{"compound": "In2AsSb", "space_group": "P3m1", "method": "DFT-PBEsol", "formation energy [eV per atom]": -0.11}
{"compound": "rock-salt ZnS", "space_group": "Fm-3m", "method": "PET-OMat-S+D3(BJ) (machine-learned potential)", "formation energy [eV per atom]": -0.62, "lab value": "ZnS (zincblende, F-43m): formation enthalpy -206 kJ/mol (298.15 K)"}
{"compound": "iron monoantimonide", "space_group": "P63/mmc", "system": "spins ferromagnetic", "method": "BLYP", "remark": "doubtful", "formation energy [eV per atom]": 0.17, "lab value": "FeSb (P63/mmc): formation enthalpy -10 kJ/mol"}
{"compound": "Pb3C2Ge", "space_group": "I-4m2", "method": "revPBE", "formation energy [eV per atom]": 1.10}
{"compound": "intermetallic Ru3Ga", "space_group": "I4/mmm", "method": "DFT-r2SCAN", "remark": "doubtful: it includes the strain energy of another functional's geometry", "formation energy [eV per atom]": 0.00}
{"compound": "niobium tungsten carbide (Nb3WC4)", "space_group": "Pm-3m", "method": "DFT-PBEsol", "formation energy [eV per atom]": -0.43}
{"compound": "magnesium zinc telluride (Mg3ZnTe4)", "space_group": "P-43m", "method": "DFT-PBEsol", "formation energy [eV per atom]": -0.70}
{"compound": "rock-salt cadmium sulfide", "space_group": "Fm-3m", "method": "PBE+D3", "formation energy [eV per atom]": -0.64, "lab value": "CdS (greenockite, P63mc): formation enthalpy -161.9 kJ/mol, or -0.839 eV/atom (298.15 K)"}
{"compound": "B2Al3As3Sb2", "space_group": "R3m", "method": "MACE-MPA-0 (machine-learned potential)", "formation energy [eV per atom]": 0.02}
{"compound": "GaAl2AsSb2", "space_group": "Imm2", "method": "DFT-r2SCAN", "formation energy [eV per atom]": -0.32}
{"compound": "intermetallic TiAl2NbCo8", "space_group": "P3m1", "method": "DFT-PBE", "remark": "doubtful: it includes the strain energy of another functional's geometry", "formation energy [eV per atom]": -0.27}
{"compound": "potassium indium bromide (KInBr2)", "space_group": "P-3m1", "method": "DFT-PBE", "formation energy [eV per atom]": -1.27}
{"compound": "Ga2PAs", "space_group": "Pm", "system": "Pm order with 44% unlike pairs", "method": "r2SCAN+D3(BJ)", "remark": "doubtful: it includes the strain energy of another functional's geometry", "formation energy [eV per atom]": -0.47}
{"compound": "SnWSe5", "space_group": "I4mm", "method": "DFT-PBEsol", "formation energy [eV per atom]": 0.16}
{"compound": "tin zinc oxide (SnZn3O4)", "space_group": "P3m1", "method": "AM05", "remark": "doubtful: it includes the strain energy of another functional's geometry", "formation energy [eV per atom]": -1.24}
{"compound": "SnSSe", "space_group": "R3m", "method": "optB88-vdW", "formation energy [eV per atom]": -0.14}
{"compound": "Ga5InP6", "space_group": "P3m1", "method": "DFT-PBEsol", "formation energy [eV per atom]": -0.35}
{"compound": "barium strontium hafnium oxide (BaSrHf2O6)", "space_group": "P4/mmm", "method": "DFT-PBEsol", "formation energy [eV per atom]": -3.48}
{"compound": "Rb2SnBr3I3", "space_group": "Fmm2", "method": "DFT (LDA)", "formation energy [eV per atom]": -1.34}
{"compound": "zirconium titanium nitride (ZrTi4N5)", "space_group": "I4/m", "method": "WC", "remark": "doubtful: it includes the strain energy of another functional's geometry", "formation energy [eV per atom]": -1.86}
{"compound": "calcium barium oxide (Ca3BaO)", "space_group": "Pm-3m", "method": "SevenNet-0 (machine-learned potential)", "formation energy [eV per atom]": -0.94}
{"compound": "Sn2GeSb", "space_group": "Cm", "method": "PBE+D3", "formation energy [eV per atom]": 0.08}
{"compound": "Ti2SiGe", "space_group": "Pmmm", "method": "DFT-PBEsol", "formation energy [eV per atom]": -0.56}
{"compound": "In6S2Se3Te4", "space_group": "Cm", "method": "PBE+D3(BJ)", "formation energy [eV per atom]": -0.41}
{"compound": "Si4C3Ge", "space_group": "Amm2", "method": "PET-MAD-S 1.6 (machine-learned potential)", "formation energy [eV per atom]": 0.15}
{"compound": "Rh4SbAs", "space_group": "R-3m", "method": "PET-OMat-S (machine-learned potential)", "formation energy [eV per atom]": -0.37}
{"compound": "gallium aluminum nitride (Ga5AlN6)", "space_group": "Pm", "method": "DFT (LDA)", "remark": "doubtful: it includes the strain energy of another functional's geometry", "formation energy [eV per atom]": -0.87}
{"compound": "tetragonal SrTiO3", "space_group": "I4/mcm", "method": "DFT-r2SCAN", "formation energy [eV per atom]": -3.46, "lab value": "SrTiO3 (cubic, Pm-3m): formation enthalpy -1670.7 kJ/mol, or -3.4631 eV/atom (298 K)"}
{"compound": "Cu2NI", "space_group": "I-4m2", "method": "PET-MAD-S 1.6 (machine-learned potential)", "formation energy [eV per atom]": 0.34}
{"compound": "Mn4Sn2CN", "space_group": "P-3m1", "method": "PET-OMat-S (machine-learned potential)", "formation energy [eV per atom]": -0.05}
{"compound": "Ca2ScTaO6", "space_group": "I4/m", "method": "DFT-r2SCAN", "remark": "doubtful: it includes the strain energy of another functional's geometry", "formation energy [eV per atom]": -3.45}
{"compound": "zinc-blende SiSn", "method": "DFT-PBEsol", "formation energy [eV per atom]": 0.13}